{"compound": "amorphous SiO2 capped with amorphous HfO2", "system": "Ti on Hf's site (charge 0; 0.4 Å into the amorphous HfO2 from the interface; nearest its centre are Ti at 0.0 Å, O at 1.8 Å and O at 1.9 Å) in a stack", "method": "PBEsol on HSE06 geometries", "remark": "atoms' shifts narrowly missed their lab check; one small model of the interface", "initial-state O 1s binding-energy shift caused by the defect (one atom 1.8 Å from the defect's centre) [eV]": 0.00, "initial-state O 1s binding-energy shift caused by the defect (one atom 1.9 Å from the defect's centre) [eV]": 0.26, "initial-state O 1s binding-energy shift caused by the defect (one atom 2.0 Å from the defect's centre, the 3rd highest in value of 3 sorts there) [eV]": -0.17, "initial-state O 1s binding-energy shift caused by the defect (one atom 2.0 Å from the defect's centre, the 2nd highest in value of 3 sorts there) [eV]": 0.00, "initial-state O 1s binding-energy shift caused by the defect (one atom 2.0 Å from the defect's centre, the highest in value of 3 sorts there) [eV]": 0.06, "initial-state O 1s binding-energy shift caused by the defect (one atom 2.3 Å from the defect's centre) [eV]": -0.24}
{"compound": "model 4 of the SiO2/Si(001) interface", "system": "Si dangling bond (backed by three O) (charge +1; 4.3 Å into the amorphous SiO2 from the interface; nearest its centre are Si at 0.0 Å, O at 1.6 Å and O at 1.6 Å) in a stack", "method": "PBEsol on HSE06 geometries", "remark": "atoms' shifts narrowly missed their lab check; one small model of the interface", "initial-state O 1s binding-energy shift caused by the defect (one atom 3.7 Å from the defect's centre) [eV]": 1.37, "initial-state O 1s binding-energy shift caused by the defect (mean over 2 atoms 3.8 Å from the defect's centre) [eV]": 0.59}